DFT results

When a Ti atom (in C6H18N3Ti; bonded to 3 N, and to 3 N of the surface) of the adsorbed product of the step N-Ti(NEtMe)3* + NH3 → N-Ti(NH2)(NEtMe)2* + HNEtMe (earlier: Ti(NEtMe)4 binds at N-H and loses NEtMe as HNEtMe) on NH-terminated TiN(111) (1 ML of NH on the sites of the next N layer) (at a coverage of 1.08/nm²) is calculated with r²SCAN+rVV10 (remark: an idealized termination; the product may have lower forms), the shortest bond length Ti-N is 1.97 Å, the longest bond length Ti-N is 1.98 Å, the shortest bond length Ti-N (to the surface) is 2.08 Å, the longest bond length Ti-N (to the surface) is 2.44 Å and the height above the adsorbate-free surface's top heavy atom is 1.6 Å.